{"formula": "Cr3C2", "sg": "R-3c, #167", "xc": "r2SCAN", "enthalpy of formation [eV atom⁻¹]": 0.08, "measured": "Cr3C2 (Pnma): formation enthalpy = -21.008 kcal/mol (298 K)"}
{"formula": "NpAl4", "sg": "Imma", "xc": "r2SCAN", "remark": "not the ground state", "enthalpy of formation [eV atom⁻¹]": -0.29}
{"formula": "Y3RuAu2", "sg": "P4/mmm, #123", "xc": "PBEsol", "enthalpy of formation [eV atom⁻¹]": -0.69}
{"formula": "RuNi4", "sg": "Immm, #71", "xc": "BEEF-vdW", "remark": "doubtful: it includes the strain energy of another functional's geometry", "enthalpy of formation [eV atom⁻¹]": 0.11}
{"formula": "HfNb2N", "sg": "P4/nmm, #129", "xc": "LDA", "remark": "doubtful: it includes the strain energy of another functional's geometry", "enthalpy of formation [eV atom⁻¹]": -1.00}
{"formula": "Cu2HPS4", "sg": "P1, #1", "xc": "PBEsol", "enthalpy of formation [eV atom⁻¹]": -0.27}
{"formula": "MnFe3Co10", "sg": "Pm, #6", "xc": "r2SCAN", "remark": "doubtful", "enthalpy of formation [eV atom⁻¹]": 0.02}
{"formula": "AlNbO4", "sg": "P21212, #18", "xc": "PBEsol", "enthalpy of formation [eV atom⁻¹]": -2.87}
{"formula": "Au4Cu", "sg": "I4/m", "xc": "r2SCAN", "remark": "doubtful: it includes the strain energy of another functional's geometry", "enthalpy of formation [eV atom⁻¹]": 0.01}
{"formula": "monoclinic NiTi", "xc": "r2SCAN", "enthalpy of formation [eV atom⁻¹]": -0.41, "measured": "NiTi (CsCl type, Pm-3m): formation enthalpy = -15.9 kcal/mol, or -0.345 eV/atom (298 K)"}
{"formula": "Mg6Y3ScCo4", "sg": "Cm", "xc": "PBEsol", "enthalpy of formation [eV atom⁻¹]": -0.13}
{"formula": "HgZn2S2Te", "sg": "P3m1, #156", "xc": "r²SCAN+D4", "enthalpy of formation [eV atom⁻¹]": -0.57}
{"formula": "Pd3AsSe", "sg": "C2/m, #12", "xc": "r2SCAN", "enthalpy of formation [eV atom⁻¹]": -0.28}
{"formula": "PtI3", "sg": "P321, #150", "xc": "r2SCAN", "remark": "doubtful: it includes the strain energy of another functional's geometry", "enthalpy of formation [eV atom⁻¹]": -0.17, "measured": "PtI3 (phase not stated): formation enthalpy = -36.4 kJ/mol, or -0.09432 eV/atom (298 K)"}
{"formula": "Hg3Te2Se", "sg": "Pm, #6", "xc": "PBEsol", "enthalpy of formation [eV atom⁻¹]": -0.13}
{"formula": "Hf3CoGe2", "sg": "Pnma, #62", "xc": "r2SCAN", "enthalpy of formation [eV atom⁻¹]": -0.64}